Simulation summary

With RPBE, we obtain for B diffusion along the Σ3(111)[1-10] symmetric tilt GB in bcc W (remark: the same calculation in r2SCAN missed its lab check) an Em of interstitial B along [1-10] of 2.32 eV and an Em of interstitial B along [11-2] of 2.32 eV.